Q: What does HSE06 on r2SCAN geometries give for an O atom (bonded to 4 Zn; 3.97 Å from the defect) at interstitial H (charge -1; as a hydroxyl; nearest metals Zn at 2.4 Å, Zn at 2.7 Å, Zn at 2.7 Å, In at 2.8 Å and In at 2.9 Å) in indium zinc oxide (amorphous, 1 In per 3 Zn) (remark: such values missed their lab check; a learned potential made the glass; it may ionize in a larger cell; metals trap two of the electrons, and in HSE06 such forms are almost never as stable as charge +1; includes a lasting rearrangement of the glass)?
A: The NQCC C_Q for ¹⁷O is -1.56 MHz.

Q: What does PBEsol give for cobalt metal in Fm-3m, no. 225 (stretched along [111], otherwise unconstrained)?
A: The volume change at 1% tensile strain is 0.6 %, the volume change at 2.5% tensile strain is 1.5 %, the volume change at 5% tensile strain is 3.1 %, the volume change at 7.5% tensile strain is 4.8 % and the volume change at 10% tensile strain is 6.5 %.